Calculations on magnesium-doped Hf0.5Zr0.5O2 in the polar Pca2_1 phase, Mg on 3.12% of cation sites with compensating V_O on 1.56% of O sites ((001) film, equibiaxial strain -1%, one SQS realization, cell contents Zr16Hf15MgO63) with r2SCAN+rVV10 yield a mean Born effective charge of Mg of 2.26 e, a mean Born effective charge of Hf of 5.21 e, a mean Born effective charge of Zr of 5.31 e and a mean Born effective charge of O of -2.62 e.

Calculations on V_O in amorphous In-Ga-Zn-O (In:Ga:Zn = 10:1:1 at. ratio) (number of atoms: 177, sample index: 3) with HISS + transition-state theory with r2SCAN prefactors (remark: a learned potential made the glass; not checked against measurements; the highest saddle's energy is only estimated; corrected for the glass's own relaxation) yield an activation energy of the defect's diffusivity (charge +2, 100 to 400 °C) of 1.48 eV and a log10 of the diffusivity's Arrhenius prefactor in cm²/s (charge +2, 100 to 400 °C) of -1.3.

With r2SCAN ΔSCF on r2SCAN+rVV10 geometries, we obtain for a C atom (in C8H10O2Ru; bonded to 3 C and Ru; one of 2 alike) of the adsorbed product of the step Ru(dmbd)(CO)3 → Ru(dmbd)(CO)2* + CO (dmbd = 2,3-dimethylbutadiene) on β-Si3N4(0001) with 6.0 NH2 and 6.0 NH per nm² (coverage 0.67 per nm²) (remark: its lab check passed, but had no case like this; the product may have lower forms) a core-level C 1s binding energy (from the vacuum level of the adsorbate-free surface, calibrated to one measured line) of 288.98 eV.

Calculations on the initial uptake of (benzene)(1,3-cyclohexadiene)ruthenium after the inhibitor aniline (100 Pa; a layer with a one-molecule gap in each cell wherever it stays) on pristine TiN(100) compared to amorphous Si3N4 bearing NH2 (4.3 nm⁻²) and NH (4.3 nm⁻²) (precursor pressure of 10 Pa) with transition-state theory on rev-vdW-DF2//r2SCAN+rVV10 (no better than guessing on published processes) (remark: this method missed its lab check on sticking probabilities; first steps on ideal surfaces, not a film's selectivity; one patch of a glass that a learned potential made; the limits are for a further step that takes 1 s or no time; the slab has a lower form; this approach missed its lab check on selectivity; uptake on Si3N4 may be too low; uptake on TiN(100) is rough) yield a lower limit of log10 of the uptake rate on TiN(100) over that on Si3N4 (150 °C) of -13.2, a lower limit of log10 of the uptake rate on TiN(100) over that on Si3N4 (250 °C) of -10.7, a lower limit of log10 of the uptake rate on TiN(100) over that on Si3N4 (350 °C) of -9.0, a upper limit of log10 of the uptake rate on TiN(100) over that on Si3N4 (150 °C) of -7.4, a upper limit of log10 of the uptake rate on TiN(100) over that on Si3N4 (250 °C) of -3.3 and a upper limit of log10 of the uptake rate on TiN(100) over that on Si3N4 (350 °C) of -1.6.

Calculations on AlN (wurtzite), Ca content 25% and Si content 25% of cation sites (no applied stress, one SQS realization with cell contents Al24Ca12Si12N48) with r2SCAN+rVV10 yield a volume per cation site of 23.04 Å³, a c/a ratio of 1.567 and a mean internal parameter u of 0.3890.

With r²SCAN, we obtain for tetragonal HfO2 in P42/nmc with Y at 6.25% of the cation sites, compensating O vacancies at 1.56% and non-compensating O vacancies at 3.12% of the O sites (no applied stress, one SQS realization with cell contents Hf30Y2O61) (remark: not checked against measurements) a shortest edge of the pseudocubic cell of 5.078 Å, a middle edge of the pseudocubic cell of 5.078 Å and a longest edge of the pseudocubic cell of 5.176 Å.

Calculations on Si(CH3)2(OC(CH3)(CHC(CH3)(O))) on Ir(111) with rev-vdW-DF2 (remark: this method missed its lab check) yield a formation energy (against CH4(g), H2O(g), SiH4(g) and H2(g)) of 2.49 eV.

Calculations on hexagonal 2H-WSe2 (P63/mmc) with W sites 2% occupied by Nb (3.2×10²⁰ dopants/cm³) (non-SOC calculation, bulk layered phase, ordered array of charge-neutral dopants, undoped lattice constants from r2SCAN+rVV10) with r2SCAN on r2SCAN+rVV10 geometries (remark: not checked against measurements) yield a Fermi level below the valence band edge (undoped host with as many holes in rigid bands) of 0.200 eV and a density of states at the Fermi level (undoped host with as many holes in rigid bands) of 2.5e+21 per eV per cm³.

With HSE06 (partly with r2SCAN force constants) + T-matrix and Boltzmann transport, we obtain for a Co_Al center in wurtzite aluminium nitride (defects with charge -1 and 3 unpaired electrons, no phonon scattering by free carriers, mean over crystal directions) (remark: the same calculation in r2SCAN missed its lab check on dopants that give free carriers; the defect's scattering is probably a little low; leaves out scattering by the defect's spin or reorientation) a lattice thermal conductivity at 300 K (1e17 defects/cm³) of 339 W/(m K), a lattice thermal conductivity at 300 K (1e18 defects/cm³) of 333 W/(m K), a lattice thermal conductivity at 300 K (1e19 defects/cm³) of 288 W/(m K), a lattice thermal conductivity at 300 K (1e20 defects/cm³) of 170 W/(m K) and a lattice thermal conductivity at 300 K (1e21 defects/cm³) of 66.5 W/(m K).

Calculations on an O atom (bonded to 1 In, 1 Ga and 1 Zn; 2.83 Å from the defect) at an O vacancy holding one H (charge +1; as H on metal; the missing O was bonded to 1 In, 1 Ga and 2 Zn; nearest metals Zn at 1.9 Å, In at 2.0 Å, Ga at 2.9 Å, Zn at 3.5 Å and Zn at 3.6 Å) in amorphous mixed oxide of indium, gallium and zinc in the atomic proportions 5:1:6 with LAK on r2SCAN geometries (remark: such values missed their lab check; a learned potential made the glass; includes a lasting rearrangement of the glass) yield a quadrupole coupling C_Q of ¹⁷O of 3.18 MHz.

With r2SCAN with semicore states, we obtain for a Ga atom (bonded to 4 O at 1.80 to 1.86 Å) in amorphous In-Ga-Zn oxide (In:Ga:Zn = 1:2:1) (defect-free, quenched sample 2) (remark: such values missed their lab check; a learned potential made the glass) a quadrupole coupling C_Q of ⁷¹Ga of -13.5 MHz.

Calculations on a short-circuited W(110)/Hf0.5Zr0.5O2(001)/W(110) capacitor with a polar Pca2_1 film (8 cation planes thick, ordered alloy, bcc W strained to fit the film, abrupt single-domain model, polarization counted from cubic fluorite, with La in place of all the outermost cations and 1/2 O removed for each outermost cation at its top interface, at the top electrode) with r2SCAN+rVV10 (remark: this method missed its lab check; includes any change in the interface's bonding) yield a change in the electron barrier on polarization switching (pointing away from the electrode minus toward it) of 0.74 eV, a change in the electron barrier on polarization switching (pointing away from the electrode minus toward it, scaled to a thick film) of 0.76 eV and an effective screening length of 0.061 Å.